Within HSE12, Pd_Ni in ZrNi4Cu (F-43m, cubic) (1 in 16) is found to have an electronic DOS in a window of about ±0.4 eV centered on the Fermi energy of 0.354 states/eV per atom.
Neutral Hf_Nb in HfNb2IrO8 (Cmmm, orthorhombic) (24-atom cell) was studied in HSE, where its electronic DOS in a window of about ±0.4 eV centered on the Fermi energy equals 0.063 states/eV per atom.
BaO10 (P4/mmm, tetragonal) was studied in vdW-DF-cx, where its electronic DOS in a window of about ±0.4 eV centered on the Fermi energy equals 0.927 states/eV per atom.
V5Se4 (I4/m) was studied in r2SCAN+D3(BJ), where its electronic DOS in a window of about ±0.4 eV centered on the Fermi energy equals 0.682 states/eV per atom.
Within r²SCAN, vanadium substituting for Hf (site 1 of 4) in TiHf4NbC6 (P3m1, trigonal) (1 in 16) is found to have an electronic DOS in a window of about ±0.4 eV centered on the Fermi energy of 0.204 states/eV per atom.
Ta2WSe2Te4 (P3m1, trigonal) was studied in rVV10, where its electronic DOS in a window of about ±0.4 eV centered on the Fermi energy equals 0.603 states/eV per atom.
Au_Pt in Zr4PtCu (P4/mmm, tetragonal) (1 in 4) was studied in r²SCAN, where its electronic DOS in a window of about ±0.4 eV centered on the Fermi energy equals 0.682 states/eV per atom.
Within BEEF-vdW, Fe2Ni9Cu (P4/mmm) is found to have an electronic DOS in a window of about ±0.4 eV centered on the Fermi energy of 0.890 states/eV per atom, a spin polarization near the Fermi level of -58.04 % and a maximum atom-resolved spin moment of 2.798 Bohr magnetons.